Relaxed structures from a DFT study of As on Si's site at the C core of the 90° Shockley partial in SiC (F-43m)

They can include metastable forms and reference structures, such as a clean host or a free molecule. Learned potentials proposed many of the starting structures, and made any amorphous part.

The defect in the dipole's cell (AsC288Si287, charge -1), relaxed in r2SCAN:
576
Lattice="15.0888 -15.1411 0.0158 16.9147 15.1411 -0.0209 0 0 12.3218" pbc="T T T"
C 19.138 -7.872 0.006
Si 15.611 -7.254 0.006
Si 20.909 -7.255 0.006
C 15.646 -5.364 0.008
C 20.928 -5.383 0.014
Si 22.704 -4.786 0.031
Si 6.6 -4.693 0.005
Si 17.436 -4.735 0.01
C 22.757 -2.903 0.035
C 6.524 -2.802 0.002
C 12.195 -2.822 0.003
C 17.543 -2.846 0.011
Si 2.874 -2.197 0.005
Si 14.036 -2.197 0.008
Si 19.347 -2.222 0.008
C 2.619 -0.31 0.028
C 14.299 -0.315 0.011
Si 16.104 0.321 0.005
Si 6.052 0.36 0.014
C 16.283 2.21 0.006
C 11.073 2.344 -0.004
Si 18.088 2.838 0.004
Si 23.551 2.794 0.012
Si 12.826 2.899 0.004
C 18.157 4.731 0.004
C 23.547 4.714 -0.003
C 12.868 4.764 0.007
Si 9.346 5.388 -0.009
Si 14.63 5.377 0.005
Si 19.954 5.352 0.003
C 9.34 7.242 0.003
C 14.636 7.253 0.005
C 19.968 7.253 -0.002
Si 11.101 7.861 0.023
Si 16.4 7.887 -0.002
Si 21.755 7.892 -0.002
C 16.363 9.773 -0.009
C 21.73 9.793 -0.01
Si 12.823 10.357 0
Si 18.126 10.407 -0.013
Si 10.915 0.5 0.141
C 11.075 9.726 0.051
Si 24.528 -2.319 0.154
C 25.129 -0.485 0.478
Si 8.815 0.504 1.166
C 26.625 -0.495 1.255
C 9.41 -2.731 1.447
C 13.053 -12.935 1.534
Si 14.814 -12.298 1.543
C 14.739 -10.407 1.543
C 20.032 -10.37 1.531
Si 11.138 -9.793 1.541
Si 16.507 -9.773 1.545
C 11.134 -7.878 1.54
C 16.492 -7.887 1.546
C 21.776 -7.885 1.543
Si 12.932 -7.251 1.544
Si 18.263 -7.253 1.548
C 12.967 -5.35 1.547
C 7.55 -5.293 1.542
Si 9.367 -4.659 1.505
Si 14.773 -4.729 1.549
C 3.825 -2.814 1.55
Si 26.954 -2.33 1.546
Si 11.339 -2.151 1.528
Si 16.701 -2.206 1.549
C 22.21 -0.393 1.524
C 16.95 -0.32 1.54
Si 18.789 0.304 1.524
Si 30.17 0.309 1.502
C 3.262 2.227 1.529
C 13.65 2.219 1.545
C 18.972 2.195 1.538
C 8.45 2.316 1.467
Si 15.429 2.848 1.547
Si 20.811 2.796 1.539
Si 26.289 2.763 1.517
Si 4.984 2.902 1.515
Si 10.202 2.946 1.527
C 15.497 4.735 1.545
C 20.853 4.707 1.54
C 26.256 4.692 1.522
C 10.221 4.792 1.541
Si 6.699 5.401 1.51
Si 11.99 5.381 1.546
Si 17.277 5.365 1.542
C 17.291 7.257 1.539
C 22.668 7.258 1.54
Si 13.746 7.873 1.546
Si 19.071 7.889 1.536
C 13.712 9.748 1.544
C 19.041 9.785 1.53
Si 15.459 10.394 1.531
Si 20.819 10.431 1.529
C 15.371 12.28 1.515
Si 17.107 12.928 1.516
C 16.888 14.82 1.511
Si 23.547 -7.29 1.558
Si 7.545 -7.227 1.551
C 18.293 -5.372 1.55
C 23.538 -5.442 1.571
Si 20.071 -4.756 1.557
Si 25.28 -4.809 1.636
C 20.156 -2.871 1.554
C 14.88 -2.837 1.553
Si 21.944 -2.285 1.579
Si 5.609 -2.145 1.564
C 5.338 -0.258 1.61
C 11.759 -0.3 1.592
Si 3.482 0.342 1.559
Si 13.504 0.328 1.564
C 24.41 2.238 1.567
Si 22.658 5.333 1.552
C 11.989 7.241 1.555
C 25.237 -2.955 1.729
As 24.116 0.253 1.903
C 9.094 -0.278 2.893
Si 27.37 0.257 2.949
Si 8.601 -2.104 3.02
C 29.268 -0.337 2.999
C 27.234 2.162 3.04
Si 29.026 2.813 3.047
Si 7.579 2.945 3.015
C 7.58 4.796 3.044
Si 14.459 12.915 3.046
C 15.715 -12.929 3.081
Si 17.464 -12.29 3.088
C 12.049 -10.424 3.079
C 17.394 -10.407 3.085
Si 13.832 -9.786 3.082
Si 19.149 -9.765 3.082
C 8.443 -7.879 3.088
C 13.822 -7.889 3.083
C 19.129 -7.896 3.086
Si 15.606 -7.26 3.086
Si 20.894 -7.28 3.087
Si 10.237 -7.229 3.078
C 15.642 -5.37 3.087
C 20.897 -5.428 3.096
C 10.257 -5.301 3.067
Si 22.665 -4.848 3.111
Si 12.081 -4.704 3.086
Si 17.43 -4.74 3.09
Si 6.651 -4.637 3.088
C 22.647 -3.028 3.123
C 17.532 -2.853 3.088
C 27.848 -2.904 3.089
C 12.164 -2.806 3.098
C 6.646 -2.669 3.088
Si 2.865 -2.2 3.082
Si 14.025 -2.192 3.094
Si 19.33 -2.234 3.096
C 2.625 -0.309 3.081
C 14.298 -0.309 3.116
C 19.582 -0.344 3.083
Si 21.412 0.247 3.083
Si 0.823 0.32 3.062
Si 10.866 0.346 3.094
Si 16.11 0.32 3.093
C 11.016 2.235 3.062
C 16.289 2.209 3.084
C 21.683 2.15 3.1
C 5.824 2.348 3.067
Si 18.094 2.836 3.079
Si 12.791 2.854 3.08
C 12.847 4.734 3.086
C 18.162 4.732 3.08
C 23.55 4.689 3.114
Si 25.355 5.332 3.074
Si 9.343 5.397 3.076
Si 14.619 5.362 3.084
Si 19.961 5.353 3.08
C 9.337 7.246 3.086
C 14.628 7.243 3.085
C 19.978 7.262 3.075
Si 11.105 7.847 3.099
Si 16.395 7.881 3.078
Si 21.771 7.905 3.077
C 11.087 9.693 3.123
C 16.359 9.768 3.071
C 21.762 9.83 3.069
Si 12.82 10.358 3.089
Si 18.122 10.404 3.068
C 18.026 12.293 3.057
Si 6.016 0.498 3.213
Si 23.547 2.761 3.157
Si 24.311 -2.321 3.382
Si 8.108 0.509 4.25
C 26.705 -0.399 4.541
C 13.035 -12.941 4.609
Si 14.805 -12.306 4.619
C 14.732 -10.415 4.623
C 20.029 -10.371 4.631
Si 11.145 -9.787 4.62
Si 16.5 -9.781 4.625
C 11.137 -7.876 4.617
C 16.482 -7.897 4.627
C 21.775 -7.892 4.626
Si 12.933 -7.252 4.622
Si 18.252 -7.266 4.627
Si 23.545 -7.291 4.644
Si 7.543 -7.232 4.629
C 12.968 -5.355 4.621
C 18.271 -5.394 4.631
C 7.548 -5.3 4.627
Si 20.044 -4.79 4.637
Si 9.364 -4.663 4.62
Si 14.773 -4.734 4.627
C 20.09 -2.93 4.643
C 3.807 -2.833 4.617
C 14.881 -2.845 4.628
C 9.402 -2.735 4.618
Si 26.95 -2.293 4.627
Si 16.696 -2.21 4.629
Si 5.574 -2.147 4.624
C 23.7 -0.922 4.555
C 22.204 -0.551 4.58
C 16.939 -0.324 4.628
Si 3.42 0.332 4.64
Si 18.747 0.306 4.619
Si 30.15 0.305 4.555
C 3.254 2.225 4.617
C 13.638 2.219 4.625
C 18.954 2.199 4.622
C 8.44 2.317 4.55
Si 15.426 2.844 4.622
Si 20.785 2.807 4.625
Si 26.327 2.791 4.616
Si 4.979 2.905 4.618
Si 10.196 2.9 4.601
C 15.494 4.732 4.623
C 20.843 4.714 4.624
C 26.275 4.704 4.609
C 10.216 4.763 4.612
Si 22.649 5.339 4.637
Si 6.699 5.394 4.596
Si 11.984 5.371 4.628
Si 17.276 5.362 4.62
C 11.985 7.234 4.639
C 17.289 7.253 4.617
C 22.664 7.26 4.621
Si 13.744 7.868 4.626
Si 19.069 7.883 4.615
C 13.713 9.74 4.624
C 19.036 9.778 4.607
Si 15.457 10.395 4.61
Si 20.813 10.42 4.607
C 15.369 12.284 4.593
Si 17.107 12.929 4.593
C 16.89 14.822 4.573
C 23.541 -5.445 4.656
Si 25.305 -4.848 4.692
C 25.313 -3.037 4.741
Si 21.855 -2.371 4.671
Si 11.295 -2.155 4.652
C 5.165 -0.285 4.678
C 11.576 -0.271 4.697
Si 13.439 0.338 4.652
C 24.545 2.112 4.708
Si 24.974 0.233 5.079
C 7.827 -0.286 5.96
C 10.27 -5.329 6.147
Si 8.319 -2.139 6.091
C 19.581 -0.346 6.146
C 29.369 -0.342 6.11
Si 21.433 0.23 6.114
Si 27.569 0.25 6.072
C 27.263 2.152 6.147
C 5.875 2.252 6.143
Si 29.038 2.823 6.141
Si 7.589 2.93 6.103
C 7.579 4.783 6.131
C 21.73 9.79 6.15
Si 18.125 10.407 6.147
C 18.031 12.296 6.137
Si 14.466 12.904 6.135
C 15.709 -12.931 6.161
Si 17.457 -12.29 6.167
C 12.051 -10.418 6.162
C 17.392 -10.405 6.166
Si 13.833 -9.783 6.165
Si 19.145 -9.751 6.163
C 8.441 -7.883 6.169
C 13.82 -7.887 6.165
C 19.13 -7.883 6.167
Si 15.604 -7.26 6.167
Si 20.901 -7.269 6.167
Si 10.239 -7.243 6.158
C 15.637 -5.37 6.17
C 20.914 -5.409 6.175
Si 22.69 -4.81 6.202
Si 6.599 -4.695 6.166
Si 12.088 -4.717 6.162
Si 17.424 -4.743 6.171
C 22.708 -2.971 6.22
C 17.519 -2.854 6.176
C 27.847 -2.918 6.164
C 6.524 -2.804 6.162
C 12.193 -2.825 6.163
Si 2.873 -2.197 6.165
Si 14.032 -2.2 6.168
Si 19.315 -2.236 6.174
Si 24.433 -2.188 6.187
C 2.618 -0.31 6.186
C 14.293 -0.317 6.169
Si 0.812 0.318 6.154
Si 16.094 0.318 6.161
Si 6.052 0.359 6.175
C 21.673 2.142 6.152
C 16.28 2.207 6.164
C 11.073 2.343 6.156
Si 23.53 2.741 6.209
Si 18.084 2.837 6.161
Si 12.826 2.897 6.165
C 18.155 4.73 6.162
C 23.545 4.676 6.174
C 12.868 4.762 6.169
Si 25.348 5.325 6.153
Si 9.345 5.383 6.152
Si 14.63 5.376 6.165
Si 19.952 5.35 6.162
C 9.34 7.233 6.164
C 14.636 7.253 6.166
C 19.967 7.251 6.158
Si 11.103 7.849 6.188
Si 16.399 7.886 6.158
Si 21.755 7.887 6.159
C 11.082 9.701 6.216
C 16.362 9.772 6.151
Si 12.82 10.356 6.165
Si 10.916 0.499 6.301
C 25.178 -0.438 6.877
Si 8.815 0.503 7.327
C 26.657 -0.475 7.517
C 9.409 -2.732 7.608
C 8.45 2.315 7.628
C 13.055 -12.937 7.693
Si 14.814 -12.299 7.701
C 14.738 -10.409 7.704
C 20.031 -10.373 7.692
Si 11.13 -9.805 7.704
Si 16.506 -9.775 7.706
C 11.129 -7.886 7.702
C 16.489 -7.889 7.707
C 21.776 -7.891 7.704
Si 12.928 -7.256 7.706
Si 18.26 -7.256 7.707
Si 23.549 -7.298 7.718
Si 7.543 -7.231 7.711
C 23.541 -5.459 7.732
C 12.963 -5.354 7.709
C 18.286 -5.377 7.711
C 7.549 -5.296 7.702
Si 20.064 -4.762 7.712
Si 9.366 -4.661 7.665
Si 14.768 -4.733 7.711
C 20.135 -2.879 7.717
C 3.824 -2.813 7.709
C 14.871 -2.84 7.717
Si 21.921 -2.302 7.726
Si 26.94 -2.331 7.704
Si 11.338 -2.152 7.689
Si 16.688 -2.209 7.714
Si 5.609 -2.145 7.724
C 22.178 -0.401 7.673
C 16.92 -0.322 7.707
Si 3.482 0.341 7.718
Si 13.502 0.327 7.726
Si 18.738 0.306 7.687
Si 30.183 0.308 7.656
C 3.262 2.225 7.689
C 13.649 2.218 7.707
C 18.955 2.197 7.701
Si 26.267 2.724 7.697
Si 15.428 2.847 7.707
Si 20.792 2.801 7.701
Si 4.983 2.9 7.675
Si 10.202 2.944 7.689
C 15.496 4.734 7.706
C 20.845 4.709 7.702
C 26.244 4.668 7.688
C 10.221 4.791 7.704
Si 22.653 5.328 7.716
Si 6.698 5.398 7.671
Si 11.99 5.379 7.71
Si 17.276 5.365 7.702
C 11.99 7.238 7.722
C 17.29 7.257 7.699
C 22.666 7.254 7.7
Si 13.746 7.872 7.708
Si 19.07 7.889 7.696
C 13.714 9.746 7.706
C 19.04 9.786 7.69
Si 15.46 10.393 7.692
Si 20.819 10.431 7.688
C 15.374 12.278 7.676
Si 17.109 12.927 7.676
C 16.896 14.819 7.668
Si 25.277 -4.799 7.77
C 25.223 -2.955 7.819
C 5.338 -0.259 7.771
C 11.758 -0.301 7.753
C 24.374 2.125 7.803
Si 23.932 0.237 8.048
C 9.094 -0.278 9.055
Si 27.453 0.268 9.103
C 15.718 -12.928 9.241
Si 17.466 -12.288 9.248
C 12.055 -10.418 9.24
C 17.396 -10.405 9.245
Si 13.836 -9.782 9.242
Si 19.151 -9.763 9.242
C 8.442 -7.879 9.248
C 13.824 -7.887 9.244
C 19.132 -7.892 9.246
Si 15.608 -7.258 9.246
Si 20.897 -7.277 9.245
Si 10.236 -7.229 9.239
C 15.644 -5.368 9.249
C 10.256 -5.301 9.229
Si 12.08 -4.704 9.248
Si 6.651 -4.635 9.248
C 27.848 -2.909 9.248
C 6.646 -2.668 9.248
Si 2.867 -2.199 9.243
Si 8.601 -2.104 9.181
C 2.628 -0.309 9.242
C 19.549 -0.338 9.234
C 29.313 -0.335 9.164
Si 0.828 0.32 9.222
Si 21.353 0.259 9.199
C 11.017 2.235 9.224
C 16.285 2.21 9.248
C 27.256 2.171 9.208
C 5.824 2.348 9.228
Si 18.088 2.839 9.244
Si 29.038 2.822 9.207
Si 7.58 2.945 9.177
Si 12.792 2.853 9.242
C 12.848 4.733 9.249
C 18.159 4.734 9.242
C 7.581 4.797 9.206
Si 25.352 5.333 9.234
Si 9.345 5.398 9.239
Si 14.62 5.361 9.246
Si 19.957 5.357 9.241
C 9.339 7.247 9.25
C 14.629 7.242 9.246
C 19.976 7.265 9.236
Si 16.395 7.88 9.24
Si 21.769 7.91 9.235
C 16.36 9.768 9.233
C 21.761 9.833 9.228
Si 12.822 10.359 9.249
Si 18.123 10.404 9.228
C 18.027 12.294 9.218
Si 14.463 12.914 9.205
C 20.902 -5.421 9.253
Si 22.671 -4.848 9.26
Si 17.431 -4.738 9.25
C 22.672 -3.025 9.269
C 17.531 -2.851 9.253
C 12.162 -2.806 9.26
Si 14.022 -2.192 9.259
Si 19.324 -2.228 9.252
C 14.293 -0.309 9.283
Si 10.867 0.346 9.256
Si 16.101 0.321 9.263
C 21.66 2.156 9.261
Si 23.532 2.769 9.326
C 23.544 4.695 9.277
Si 11.104 7.857 9.261
C 11.083 9.71 9.28
Si 24.36 -2.349 9.394
Si 6.016 0.499 9.374
C 23.848 -0.512 9.886
Si 8.108 0.509 10.411
C 22.321 -0.501 10.59
C 26.771 -0.373 10.668
Si 30.174 0.308 10.718
C 8.44 2.318 10.712
C 16.904 14.823 10.737
C 13.047 -12.936 10.769
Si 14.813 -12.3 10.78
C 14.738 -10.409 10.784
C 20.031 -10.366 10.792
Si 11.153 -9.776 10.78
Si 16.507 -9.775 10.786
C 11.142 -7.868 10.778
C 16.49 -7.888 10.787
C 21.779 -7.883 10.787
Si 18.261 -7.256 10.786
Si 23.549 -7.283 10.804
Si 7.542 -7.225 10.788
Si 12.937 -7.247 10.783
C 12.972 -5.351 10.783
C 18.288 -5.378 10.791
C 23.545 -5.431 10.814
C 7.549 -5.296 10.787
Si 20.064 -4.767 10.791
Si 25.301 -4.818 10.839
Si 9.364 -4.661 10.78
Si 14.777 -4.73 10.788
C 20.137 -2.894 10.794
C 3.808 -2.832 10.778
C 14.885 -2.841 10.792
C 9.402 -2.733 10.779
Si 21.914 -2.33 10.786
Si 26.963 -2.272 10.773
Si 11.295 -2.154 10.815
Si 16.701 -2.206 10.793
Si 5.575 -2.145 10.785
C 5.165 -0.284 10.84
C 16.946 -0.321 10.795
Si 3.42 0.333 10.803
Si 13.438 0.339 10.817
Si 18.756 0.311 10.783
C 3.255 2.227 10.779
C 13.638 2.22 10.788
C 18.953 2.203 10.787
Si 15.426 2.845 10.786
Si 20.781 2.816 10.786
Si 26.35 2.818 10.773
Si 4.98 2.908 10.779
Si 10.196 2.901 10.762
C 15.495 4.733 10.786
C 20.841 4.721 10.785
C 26.284 4.723 10.768
C 10.217 4.765 10.774
Si 6.701 5.399 10.757
Si 11.983 5.374 10.79
Si 17.276 5.363 10.783
Si 22.644 5.359 10.792
C 11.984 7.241 10.8
C 17.29 7.254 10.78
C 22.661 7.273 10.778
Si 13.746 7.868 10.787
Si 19.07 7.885 10.777
C 13.714 9.739 10.784
C 19.037 9.779 10.769
Si 15.459 10.394 10.771
Si 20.814 10.422 10.768
C 15.37 12.283 10.754
Si 17.11 12.929 10.755
C 25.278 -2.968 10.884
C 11.576 -0.27 10.86
C 24.568 2.157 10.863
Si 25.026 0.273 11.048
C 7.827 -0.285 12.121
Si 21.549 0.257 12.238
Si 27.593 0.271 12.205
C 15.711 -12.928 12.325
Si 17.459 -12.287 12.329
C 12.06 -10.408 12.322
C 17.396 -10.399 12.327
Si 13.84 -9.776 12.325
Si 19.15 -9.744 12.324
C 8.444 -7.869 12.328
C 13.826 -7.881 12.325
Si 10.243 -7.234 12.319
C 10.273 -5.323 12.308
Si 12.091 -4.713 12.323
C 27.843 -2.918 12.318
Si 8.319 -2.137 12.253
C 19.654 -0.339 12.286
C 29.38 -0.338 12.268
Si 0.814 0.32 12.32
C 21.704 2.161 12.3
C 27.281 2.169 12.3
C 5.875 2.254 12.304
Si 29.052 2.834 12.299
Si 7.59 2.933 12.264
C 7.58 4.788 12.291
Si 25.354 5.346 12.309
C 18.032 12.297 12.3
Si 14.468 12.906 12.294
